First-principles data

| Formula | Space group | Theory | Remark | Logarithmic volume derivative of the magnetic moment | Bulk modulus (K) [GPa] |
|---|---|---|---|---|---|
| CaCoLa | P-3m1 | r²SCAN | - | 0.54 | 27.3 |
| AlCuFe | P4/nmm | r²SCAN | - | 1.07 | 138 |
| LaVSn | P4/nmm | r²SCAN | - | 0.31 | 60.1 |
| Al3CoGe2Hf3 | P-62m | r²SCAN | - | 1.20 | 136 |
| Al3FeRh2 | P4/mmm | r²SCAN | - | 3.10 | 159 |
| PtRh2V3 | P4/mmm | r²SCAN | - | 8.66 | 229 |
| RhS4SnZn | Imma | r²SCAN | - | 3.67 | 84.9 |
| BaMn4Se8 | R-3m | r2SCAN+rVV10 | - | 0.39 | 28.7 |
| Cr3Rh5 | Amm2 | r²SCAN | - | 1.46 | 207 |
| MnPd6Ti | P4/mmm | r²SCAN | - | 0.20 | 175 |
| NiRuSe4 | P2_1/c | r²SCAN | - | 0.65 | 105 |
| La3Si3Zn | Imm2 | r²SCAN | - | -0.15 | 72.3 |
| eta-carbide CMn3Mo3 | - | r²SCAN | - | 1.79 | 181 |
| C14 TiZn2 | - | r²SCAN | - | 0.68 | 118 |
| MnO10Pa4 | I4/m | r²SCAN | - | 0.34 | 196 |
| Ni3PtO6 | R3 | r2SCAN+U | - | 1.00 | 194 |
| Ca2Ge3MnNi4 | P-4m2 | r²SCAN | - | 0.48 | 103 |
| TiV2Ru3 | P4/mmm | r²SCAN | - | 4.54 | 244 |
| CoGeSm | Pnma | r²SCAN | 4f moments left out | 2.32 | 63.4 |
| GeScTb | I4/mmm | r²SCAN | 4f moments left out | 0.04 | 76.1 |
| AlTiVW | F-43m | r²SCAN | - | 3.57 | 168 |
| Mn4MoSc | F-43m | r²SCAN | - | 1.30 | 88.6 |
| V3Ga | P4/mmm | r²SCAN | - | 4.20 | 129 |
| NbVMnNi9 | R3m | r²SCAN | - | 0.41 | 217 |